Computed values

crystal	case	theory	remark	result
amorphous indium gallium oxide (In:Ga = 1:2 in atomic ratio) with interstitial fluorine	fluoride site in the -1 state, F–cation distances 2.01 Å (Ga), 2.21 Å (In), 2.30 Å (In), E_F at the CB edge, vs. ½F2	HSE06 (relaxed in HSE06)	a learned potential made the glass; not checked against measurements; one site in one model; includes a lasting rearrangement of the glass	defect formation energy, q = -1 -3.42 eV
atomic iridium on the Ir(211) surface precovered with hydrogen at 5.5 atoms/nm²	surface cell area 1.09 nm²	optB88-vdW//rev-vdW-DF2	the same calculation in rev-vdW-DF2 missed its lab check on clean surfaces	formation energy relative to Ir(s) 1.02 eV; ΔΔE_ads vs. clean surface (positive = weaker binding) 0.53 eV
O2 interstitial in amorphous In-Zn oxide with a cation ratio of In:Zn = 2:1	at a site beside a void where it rests at charge 0 as a triplet O2 molecule, with O bonded to no metal, and O bonded to Zn at 2.27 Å, Zn at 2.45 Å, Fermi level at the conduction band minimum, against O2 gas	HISS	a learned potential made the glass; not checked against measurements, and a related check on crystals missed; without dispersion; one site in one model	defect formation energy, q = 0 1.14 eV; defect formation energy, q = -1 0.40 eV; defect formation energy, q = -2 -0.38 eV
H_i near the SiO2/4H-SiC interface on the polar c-plane faces	1.0 Å into the 4H-SiC from interface 1, the Si face, (0001), of 4H-SiC against SiO2, bonded to 1 C + 1 Si at charge +1, bonded to 3 Si at charge -1, Fermi level at the VBM of 4H-SiC, against H2 molecules	HISS	one site in one model; its depth differs with its charge; not checked against measurements	formation energy (q = -1) 4.55 eV
CH3C(CH)CC(CH2)CH3 adsorbed on the Ru(10-11) surface	-	r2SCAN+rVV10//rev-vdW-DF2	the same calculation in rev-vdW-DF2 missed its lab check	formation energy referenced to gas-phase CH4 and H2 4.57 eV
Al(CH3CH(CH2)CH3)(Me-amd) adsorbed on Al/Ni-terminated NiAl(110)	Me-amd: N,N'-dimethylacetamidinate	r2SCAN+rVV10//rev-vdW-DF2	the same calculation in rev-vdW-DF2 missed its lab check	ΔE_form (ref. Al(s), CH4(g), NH3(g), H2(g)) 4.92 eV
peroxide center from intrinsic hole trapping (q = +2) in amorphous indium-gallium-zinc oxide with a metal atom ratio of 2:1:1	within a few angstroms of one oxygen site at the valence band top, originally bonded to zinc at 1.92 Å and indium at 2.06 and 2.13 Å, Fermi level at the conduction band bottom, relative to the film without the defect	HSE	a learned potential made the glass; not checked against measurements, and a related check on crystals missed; one site in one model	defect formation energy, q = +2 2.86 eV
TiCpNCl3 adsorbed on N/Ti-terminated TiN(100)	-	optB88-vdW//rev-vdW-DF2	the same calculation in rev-vdW-DF2 missed its lab check	E_form (ref. Ti(s), CH4(g), HCl(g), NH3(g), H2(g)) -1.98 eV